DFT results

* zinc-blende gallium arsenide (F-43m, #216), complex formed by gallium on the arsenic site and nitrogen at the arsenic position, charge -1, spin 1/2, about C1 symmetry, nucleus: As with 4 Ga at 2.44 to 2.59 Å, 3.81 Å from the atom with the most spin: HSE06 (remark: the isotropic part lacks core polarization; in a test radical the isotropic part was over 25% off the all-electron value) isotropic part of the ⁷⁵As hyperfine interaction 64.7 MHz, ⁷⁵As anisotropic hyperfine constant b (A∥ = a + 2b) 15.0 MHz